Computed values

compound  symmetry  system  method  ionization energy [eV]
TeF6  Pnma  (210) surface  r2SCAN+rVV10  11.10
In1 Na1 P2 Se6  Fdd2  (100) facet  r2SCAN meta-GGA  5.82
chalcopyrite LiInTe2  I-42d  (110) facet  r2SCAN meta-GGA  5.85
orthorhombic Ca2Si  Pnma  (001) surface  r2SCAN+rVV10  2.71
sodium strontium niobium oxide (NaSr3NbO6)  R-3c  (11-20) facet  r2SCAN+rVV10  3.84
indium aluminum nitride (InAl2N3)  Cmc2_1  (010) facet  r2SCAN+rVV10  5.59
SnMo2O8  P2/c  (010) surface  r2SCAN meta-GGA  9.03
strontium hafnium oxide (Sr3Hf2O7)  Ccce  (010) facet  r2SCAN+rVV10  4.40
Mg1 Mn2 O8 P2  P-1  (001) facet  r2SCAN+U  6.44
antifluorite Li2O  -  (111) facet  r2SCAN meta-GGA  4.10
manganese gallium oxide (MnGa2O4)  Fd-3m  (100) facet  r2SCAN meta-GGA  4.80
sodium copper telluride (Na3CuTe2)  Pnma  (101) facet  r2SCAN+rVV10  2.29
B2 Ce1 Cl1 O4  P-1  (001) facet  r2SCAN+rVV10  5.59
Ga1 Hg1 Sb1 Te1  R3m  (11-20) facet  r2SCAN+rVV10  4.91
calcium tantalum oxide (Ca5Ta4O15)  P-3c1  (0001) facet  r2SCAN meta-GGA  5.65
kusachiite (Bi2CuO4)  -  (001) facet  r2SCAN+rVV10  4.91